Calculated properties

crystal  system  functional  remark  result
α-quartz SiO2(0001) slab with 7.0 HBr adsorbed per nm² of its initially bare, Si–O–Si-bridged face  surface area of 1.44 nm² per cell  r2SCAN+rVV10  a rebuilt layer, which a real surface needn't reach  mean Bader charge (added Br bonded to 1 Si) -0.70 e; mean Br-Si bond length (added Br bonded to 1 Si) 2.214 Å
initially bare m-HfO2(-111) after adsorption of 0.8 HCl/nm²  surface area of 1.31 nm² per cell  r2SCAN+rVV10  -  mean Bader charge (added Cl bonded to 1 Hf) -0.73 e; mean Cl-Hf bond length (added Cl bonded to 1 Hf) 2.540 Å
rearranged bare (0001) surface of β-Si3N4 after fluorine replaces 4.0 nitrogen atoms per square nanometer in a ratio of 3 F to one N  surface area of 1.50 nm² per cell  r2SCAN+rVV10  a rebuilt layer, which a real surface needn't reach  mean Bader charge (added F bonded to 1 Si) -0.86 e; mean F-Si bond length (added F bonded to 1 Si) 1.574 Å
Si(110):H with one H on every top-layer Si atom, after uptake of 4.8 HF per nm²  surface area of 1.25 nm² per cell  r2SCAN+rVV10  a rebuilt layer, which a real surface needn't reach  mean Bader charge (added F bonded to 1 Si) -0.87 e; mean F-Si bond length (added F bonded to 1 Si) 1.582 Å